ZnTiN2 in R-3m by HSE => computed smallest direct band-gap energy Eg,dir 2.29 eV
GeSiSe3 in P21/c by HSE06+D3 => computed smallest direct band-gap energy Eg,dir 2.21 eV, computed Eg^SOC 2.13 eV, calculated density 4.43 g/cm³, energy relative to the most stable decomposition products 40 meV/atom
Mg2TiO4 in P4122 by HSE => computed smallest direct band-gap energy Eg,dir 5.23 eV
C2F6 in C2/m by HSE => computed smallest direct band-gap energy Eg,dir 11.92 eV
Mg3HgO4 in Pm-3m by HSE => computed smallest direct band-gap energy Eg,dir 3.50 eV
Sm3SbO3 in C2/m by HSE (remark: 4f levels left out) => computed smallest direct band-gap energy Eg,dir 1.49 eV
Ag2CdSiSe2S2 in Pc by HSE => computed smallest direct band-gap energy Eg,dir 2.09 eV, computed Eg^SOC 2.08 eV, calculated density 4.95 g/cm³, energy relative to the most stable decomposition products 24 meV/atom
Y2P4O13 in C2221 by HSE => computed smallest direct band-gap energy Eg,dir 7.66 eV